Simulation summary

formula & space group & case & functional & remark & result \\
\hline
clean amorphous InGaZnO4 & - & O atom (in C2H5O; bonded to C, and to 2 Zn of the surface) of reacted Si(OEt)4 (split into C6H15O3Si (on O and Zn) and C2H5O (on Zn)), coverage 0.86 × 10¹⁴ cm⁻² & r2SCAN ΔSCF on r2SCAN+rVV10 geometries & not checked against measurements; one small patch, and a learned potential made the glass; other products may be lower & core-level O 1s binding-energy shift (relative to O bonded to C and Si in gaseous Si(OEt)4) -0.57 eV; initial-state part of the O 1s shift (relative to O bonded to C and Si in gaseous Si(OEt)4) 1.08 eV; final-state (screening) part of the O 1s shift (relative to O bonded to C and Si in gaseous Si(OEt)4) -1.65 eV \\
cubic Al1 As4 In3 & P-43m & Zn at the In position, alloy with ordered site occupancies & r2SCAN+rVV10 & - & Bader charge of the Zn atom (defect charge -1) 0.59 e \\
CH3CH(CH3)NCCH2/NiSi2(111) (Si-terminated) & - & - & detailed balance with unit sticking on r2SCAN+rVV10//rev-vdW-DF2 & the same calculation in rev-vdW-DF2 missed its lab check on binding energies & log10 of the desorption rate constant in s⁻¹ (200 °C) -6.4; log10 of the desorption rate constant in s⁻¹ (300 °C) -1.9; log10 of the desorption rate constant in s⁻¹ (400 °C) 1.2 \\
clean Cu2O(111) surface & - & ordered monolayer of the amine C10H6F17N (R-NH2 → RNH2*, R = 1H,1H,2H,2H-perfluorodecyl), molecular coverage 1.61 nm⁻², 1 per periodic cell & rev-vdW-DF2 & this kind of calculation missed its lab check; such changes were mostly too negative; a non-stoichiometric surface may be more stable; includes a rearrangement of the surface; the reference surface relaxed to a lower form & change in work function on coating (the step in the vacuum level, with no band bending) -0.96 eV \\
Al & Fm-3m & cleavage through a sheet of interstitial H in the (111) plane, 3.63 H per nm² or 1 per 4 primitive cells of the plane, neutral cell, cut between atomic planes 2.30 Å apart & RPBE on rescaled r2SCAN geometries & not checked against measurements & change in the rigid work of separation per H atom (from the pure crystal's) -0.48 eV; peak traction (in rigid separation, estimated at r2SCAN's peak opening) 9.19 GPa; relative change in the peak traction (from the pure crystal's, estimated at r2SCAN's peak opening) -15.0 % \\
the reaction Co(PF2)(PF3)* → Co(PF2)* + PF3* on Al/Co-terminated CoAl(110) & - & - & harmonic transition-state theory on rev-vdW-DF2 & this method missed its lab check on barriers; the saddle has no imaginary mode on a rigid slab; an earlier saddle may be higher & log10 of the forward rate constant in s⁻¹ (200 °C) 10.5; log10 of the forward rate constant in s⁻¹ (300 °C) 10.8; log10 of the forward rate constant in s⁻¹ (400 °C) 11.1; log10 of the backward rate constant in s⁻¹ (300 °C, per site at unit coverages) 10.1 \\
gas-phase reaction Zn(acac)2(CO) → Zn(acac)2 + CO & - & acac: acetylacetonato & r2SCAN-D4//PBE0-D3(BJ) & not checked against measurements; a ligand is only loosely held & bond dissociation enthalpy at 298 K 6.9 kJ/mol \\
wz-AlN & - & monodomain (0001) layer at a biaxial strain of +2% & r2SCAN+rVV10 & not checked against measurements & piezoelectric constant d33,f of a clamped film (along its normal) 5.85 pm/V \\
third transition state in the aqueous cleavage of the Ge-Cl bond of Ge(OH)3-Cl by OH⁻ & - & 3 further explicit waters, etchant at 1 mol/L, associative path; at this point: Ge-Cl breaks and 2 H transfers & ωB97M-V/SMD//B3LYP-D4 & - & Ge-Cl Wiberg bond order (bond to the leaving group) 0.57; intrinsic atomic orbital charge on the central Ge 1.61 e; intrinsic atomic orbital charge on the leaving Cl -0.55 e \\
gaseous MoCp(CO)2(NO) & - & name: dicarbonyl(cyclopentadienyl)(nitrosyl)molybdenum & binary-encounter-Bethe (BEB) theory on Hartree-Fock orbitals with an ωB97M-V threshold & not checked against measurements; its ionization threshold is unsure; Hartree-Fock's electronic state may differ from DFT's & electron-impact ionization rate coefficient (Maxwellian electrons, kT = 2 eV) 1.2e-15 m³/s; electron-impact ionization rate coefficient (Maxwellian electrons, kT = 3 eV) 6.8e-15 m³/s; electron-impact ionization rate coefficient (Maxwellian electrons, kT = 5 eV) 3.5e-14 m³/s; electron-impact ionization rate coefficient (Maxwellian electrons, kT = 10 eV) 1.6e-13 m³/s \\
Ia-3 phase of In2O3 with tungsten incorporated at 3.12% of its indium sites (9.5×10²⁰ dopants per cm³) & - & ordered neutral dopants, site CN = 6 (O neighbors), undoped-host lattice (r2SCAN), site sym. 2, w/o SOC & r²SCAN & not checked against measurements; another form is close in energy, and other methods may prefer it & shift of the valence band edge on doping (aligned at the host's cores) -0.056 eV; spectral weight kept by the valence band edge 90 %; share of the valence band edge on W 0.0 %; spin splitting of the valence band edge (minority minus majority) 0.015 eV; shift of the conduction band edge on doping (aligned at the host's cores) 0.006 eV; spectral weight kept by the conduction band edge 99 % \\
gas-phase reaction AlH2(CH3CH(CH3)O) → AlH3 + CH3C(CH3)O & - & - & transition-state theory on r2SCAN-D4//PBE0-D3(BJ) with Lindemann falloff & the same calculation in ωB97M-V missed its lab check on main-group rates; the saddle lies below the separated products & log10 of an upper bound on the rate constant in s⁻¹ (300 °C, in 100 Pa of N2) 0.6 \\
gaseous InH3(NHMe2) & - & name: (dimethylamine)trihydridoindium & ωB97M-V//ωB97X-D3(BJ) & not checked against measurements; the ion is at best metastable & anion vertical detachment energy (the anion is in loosely held pieces) 1.42 eV \\
wurtzite GaN & P63mc & Ca on Ga's site, in its lowest form at each charge & HSEsol & not checked against measurements & relaxation volume (charge 0) 10.8 Å³; slope of the formation energy with tensile biaxial strain in the (001) plane (charge 0) -243 meV/%; slope of the formation energy with tensile strain under uniaxial stress along [100] (charge 0, minimum over orientations) -84 meV/%; slope of the formation energy with tensile strain under uniaxial stress along [100] (charge 0, maximum over orientations) -80 meV/% \\
isolated neutral Si–Kr atom pair & - & lowest electronic state found, relative to the separated-atom limit & scalar-relativistic CCSD(T) & not checked against measurements & interaction energy (1.1 Å apart) 74.54 eV; interaction energy (1.2 Å apart) 51.31 eV; interaction energy (1.3 Å apart) 35.02 eV; interaction energy (1.4 Å apart) 23.82 eV; interaction energy (1.5 Å apart) 16.19 eV; interaction energy (1.6 Å apart) 11.03 eV \\
a-GaZnO (Ga:Zn = 1:2) & - & O atom (bonded to 2 Ga and 1 Zn; 3.80 Å from the defect) at an O vacancy (charge +2; the missing O was bonded to 1 Ga and 2 Zn; nearest metals Zn at 2.5 Å, Zn at 2.5 Å, Ga at 2.9 Å, Ga at 3.1 Å and Ga at 3.4 Å) & LAK on r2SCAN geometries & such values missed their lab check; a learned potential made the glass; includes a lasting rearrangement of the glass & quadrupole coupling C_Q of ¹⁷O 5.31 MHz \\
dissociation step *CHOH → *CH + *OH on the (111) facet of Ni & - & - & rev-vdW-DF2 & not checked against measurements & reaction energy (each species adsorbed separately) -0.78 eV \\
hexafluorobutadiene adsorbed on Si(100)-(2×1), with one NH2 and one H on each dimer, and every NH2 on the same side of the row & - & coverage 0.85 per nm², reacted: C4H4N2F6 (with H4N2 from the surface, on Si) & rev-vdW-DF2//r2SCAN+rVV10 & not checked against measurements; other products may be lower & reactive adsorption energy from the gas (negative if exothermic) -1.14 eV \\
monoclinic HfO2 & P21/c & F on O's site next to a vacancy of O, charge 0, spin 1/2, on the O site with 4 Hf at a mean 2.20 Å and the O site with 3 Hf at a mean 2.08 Å, about C1 symmetry, nucleus: O with 4 Hf at 2.11 to 2.25 Å, 3.92 Å from the atom with the most spin & DD-PBE0 on HSE06 geometries & - & isotropic ¹⁷O hyperfine coupling a -5.81 MHz; axial ¹⁷O hyperfine coupling b (A∥ = a + 2b) -3.54 MHz; quadrupole coupling eQVzz/h of ¹⁷O -1.39 MHz; net spin on the atom (in its Voronoi cell) 0.049 electrons \\
cubic Mg1 O1 & Fm-3m & interstitial Li atom, at the global minimum of its migration energy profile & PBEsol & not checked against measurements & isotropic principal value of the elastic dipole (positive if it expands the crystal) (charge +1, Fermi level at the valence band top) 9.0 eV \\
OH-terminated α-cristobalite SiO2(101) bearing 4.9 single Si–OH groups per square nanometer & - & N atom (bonded to 2 C and Ga) of intact adsorbed Ga(NMe2)3, coverage 0.61 × 10¹⁴ cm⁻² & HSE06 ΔSCF on r2SCAN+rVV10 geometries & its lab check passed, but had no case like this; at best metastable, as a reacted form is lower & core-level N 1s binding energy (from the vacuum level of the adsorbate-free surface, calibrated to one measured line) 403.70 eV \\
monoclinic Al7 Ga1 N8 & Cm & Ru at the Al position, chemically ordered alloy, 4b site, 4 N neighbors, mean bond length 1.89 Å & r²SCAN & the spin is unsure & unpaired electrons (charge +3) 2; unpaired electrons (charge +2) 1; unpaired electrons (charge +1) 0.0; unpaired electrons (charge 0) 1; unpaired electrons (charge -2) 3; local moment on the Ru atom (charge +3, in its PAW sphere) 1.12 μB \\
V_O with 2 N substituting for 2 adjacent O, near the amorphous HfO2/amorphous In2O3 interface & - & 5.4 Å from interface 1 on the amorphous HfO2 side & HISS & one site in one model; one charge is only metastable; a nearby site is lower; a lower state of another sort isn't counted; includes a wider rearrangement of the stack; the same calculation in HSE06 missed its lab check & transition level above valence band of amorphous In2O3 (+3/+2) 3.16 eV; transition level above valence band of amorphous In2O3 (+2/+1) 4.80 eV; transition level above valence band of amorphous In2O3 (+2/0) 3.33 eV \\
aqueous-phase attack of the HF2⁻ ion that cleaves the Si–N bond of Si(NHSiH3)2F-NHSiH3 (a cluster representing silicon nitride) & - & explicit solvation by 3 further H2O, 1 mol dm⁻³ etchant, by an associative mechanism & r2SCAN-D4/SMD//B3LYP-D4 & this method missed its lab check; the change with temperature is unreliable; ωB97M-V's Si-N barriers are far below those from measured etch rates & log10 of the Eyring rate per bond in s⁻¹ (80 °C, 1 mol/L of etchant) 6.7 \\
HfSiO4 & I41/amd & vacancy of O next to a vacancy of Si, charge -3, spin 1/2, about Cs symmetry, nucleus: Hf with 7 O at 1.98 to 2.37 Å, 3.64 Å from the atom with the most spin & HSE06 & hardly checked against measurements for such a metal; the orbital term is left out, and may be large; the isotropic part lacks core polarization & principal ¹⁷⁷Hf hyperfine value (smallest in size) 86.8 MHz; principal ¹⁷⁷Hf hyperfine value (middle in size) 90.4 MHz; principal ¹⁷⁷Hf hyperfine value (largest in size) 111 MHz \\
bare rutile TiO2(110) & - & etch step CF4(g) → CF3 (on 1 O and 1 Ti) + F (on 1 Ti) (CF4 breaking its C-F bond), 1.15 nm² cell & transition-state theory on rev-vdW-DF2//r2SCAN+rVV10 & not checked against measurements; sensitive to the slab's thickness & log10 of the rate of crossing the barrier in s⁻¹ (from the gas at 1 Torr, per free site, 25 °C) -31.8; log10 of the rate of crossing the barrier in s⁻¹ (from the gas at 1 Torr, per free site, 250 °C) -17.1; log10 of the rate of crossing the barrier in s⁻¹ (from the gas at 1 Torr, per free site, 600 °C) -9.0; log10 of the rate constant of crossing the barrier in s⁻¹ (from the adsorbed state, 25 °C) -25.3; log10 of the rate constant of crossing the barrier in s⁻¹ (from the adsorbed state, 250 °C) -9.1; log10 of the rate constant of crossing the barrier in s⁻¹ (from the adsorbed state, 600 °C) -0.4 \\
SiO2 on the {0001} faces of 4H-SiC (structural model 4) & - & mean line of the regular Si atoms inside the amorphous SiO2 in a stack & HSE06 ΔSCF & one small model of the interface; the frozen core made Si's shifts 12% too large in test molecules; includes this model's interface dipole & core-level Si 2p binding-energy shift (relative to the mean line inside the 4H-SiC) 2.81 eV \\
tetragonal (P42/nmc) ZrO2 with N on 1.56% of the anion sites and F on 1.56% of the anion sites & - & σ = 0, Zr32O62NF supercell & HSE06 & not checked against measurements & theoretical band gap (counting any defect levels) 5.21 eV \\
gas-phase reaction W(NtBu)2(NMe2)2 + H2O → W(NtBu)2(NMe2)(OH) + HNMe2 & - & - & ωB97M-V//PBE0-D3(BJ) & not checked against measurements & reaction enthalpy at 298 K -16.4 kJ/mol; Gibbs energy of reaction at 298 K and 1 bar -22 kJ/mol; Gibbs energy of reaction at 500 K and 1 bar -27 kJ/mol; Gibbs energy of reaction at 700 K and 1 bar -33 kJ/mol \\
cubic Al3 Sc1 & Pm-3m & bound P–vacancy pair, with the vacancy on the Sc site,, 8 Al and 1 Sc around the P atom, energy to form the vacancy counted, P2 gas as the P source, removed Sc placed in a pure Sc reservoir & r2SCAN+rVV10 on rescaled r2SCAN geometries & not checked against measurements & solution energy (without zero-point energy) 1.93 eV; solution energy (with zero-point energy from r2SCAN) 1.95 eV \\
surface reaction C2H4_ads → CH2CH_ads + H_ads on single-crystal Mo(110) & - & - & optB88-vdW//rev-vdW-DF2 & the same calculation in rev-vdW-DF2 missed its lab check & activation barrier from the adsorbed reactant 0.47 eV; energy of the transition state relative to the gas-phase reactant -1.19 eV \\
clean TiN(100) & - & reaction [C4H9O3P]H* + MoF6 → [C4H9O3P]MoF5* + HF at a full inhibitor layer of butylphosphonic acid (bound by BuPO3H2 → PC4H10O3* + ½ H2; 5.6 per nm²), supercell area 1.78 nm², p_gas = 10 Pa & transition-state theory on r2SCAN+rVV10 & not checked against measurements; from a constrained structure, not a true saddle; its electronic state is in doubt; the adsorbed precursor is ionized, so this holds only at about one per cell; the final products' energy is unknown; with estimated vibrations & log10 of the net rate per site in s⁻¹, ignoring competing reactions (250 °C) -27.0; log10 of the net rate per site in s⁻¹, ignoring competing reactions (400 °C) -21.1; log10 of the net rate per site in s⁻¹, ignoring competing reactions (550 °C) -17.4 \\